DFT results

* a free-standing (100) film of 2 cation layers cut from monoclinic (P21/c) ZrO2, bare: r2SCAN+rVV10 (remark: not checked against measurements) CN_eff (cation layer 1 from the surface, two-face average) 5.1
* Al5Ni2Zr (space group I4/mmm), r2SCAN structure: LAK average Fermi velocity 5.89 ×10⁵ m/s
* α-quartz O2Si (space group P3221), B substitutional on Si complexed with a Cu interstitial defect, charge -1, spin 1/2, about C2 symmetry, nucleus: O with 2 Si at 1.61 to 1.62 Å, 3.39 Å from the atom with the most spin, mean of 2 alike: DD-PBE0 on HSE06 geometries (remark: this charge is never the stable one) isotropic ¹⁷O hyperfine constant A_iso -4.96 MHz, ¹⁷O dipolar hyperfine coupling T (A∥ = a_iso + 2T) -0.71 MHz, e²qQ/h for ¹⁷O -5.55 MHz, site spin magnetisation (Voronoi-cell integration) 0.010 electrons
* Mo(acac)2* → Mo(acac)* + acac* on Mo(110), acac: acetylacetonate: harmonic transition-state theory on rev-vdW-DF2 (remark: this method missed its lab check on barriers; only an estimate, as no saddle converged) log10 of the forward rate coefficient in s⁻¹ at 200 °C -6.9, log10 of the forward rate coefficient in s⁻¹ at 300 °C -3.3, log10 of the forward rate coefficient in s⁻¹ at 400 °C -0.8, log10 of the reverse rate constant in s⁻¹ at 300 °C, per site at unit coverages -0.5
* initially unpassivated InP(110) with fluorine adsorbed to an areal density of 10.9 atoms/nm², removal of one surface atom as PF3(g), 1.47 nm² cell: rev-vdW-DF2//r2SCAN+rVV10 (remark: not checked against measurements; a rebuilt layer, which a real surface needn't reach; an upper bound) removal energy at the easiest site found, with any ligands taken from the surface 1.23 eV
* loss of one H atom from adsorbed CH2CH to the surface, forming C2H2* and H*, on Si-terminated WSi2(112) in the tetragonal phase: r2SCAN+rVV10//rev-vdW-DF2 (remark: not checked against measurements) energy change of the surface reaction, each species adsorbed on its own -0.13 eV
* decomposition of surface-bound CH3C(C)C(CH)CH2 to surface-bound CH3C(C)C(C)CH2 and hydrogen adatom on Ru(10-15): r2SCAN+rVV10//rev-vdW-DF2 (remark: the same calculation in rev-vdW-DF2 missed its lab check) activation energy from the adsorbed reactant 0.01 eV
* GaInO4Zn (space group P2/m), Rh substitutional on Ga, with its cations ordered, net spin 2 μB at charge 0 and 1 μB at charge -1: HSE (remark: such barriers missed their lab check, and real ones can be far lower) classical activation energy for electron capture at charge 0, from the CC diagram 0.22 eV, non-radiative electron-capture barrier by Marcus theory, starting from charge state 0 0.21 eV, Marcus barrier for valence-band hole capture by the -1 charge state 0.94 eV